DFT results

crystal & system & method & remark & intrinsic activation energy of the surface step, from the adsorbed reactant [eV] \\
\hline
reaction Ru(cymene)(chd)* → Ru(chd)* + cymene* on Ru(0001) precovered with 5.7 NH per nm² & 1.59 nm² cell, chd: 1,3-cyclohexadiene, cymene: p-cymene & optB88-vdW//rev-vdW-DF2 & the same calculation in rev-vdW-DF2 missed its lab check on clean surfaces' barriers; the path may rise further; only an estimate, as no saddle converged & 1.01 \\
acac ligand fragmentation (acac* → CH$_{3}$C(O)CHC(CH$_{2}$)O* + H*) on Ir(100) & acac: acetylacetonate & r2SCAN+rVV10//rev-vdW-DF2 & the same calculation in rev-vdW-DF2 missed its lab check & 0.38 \\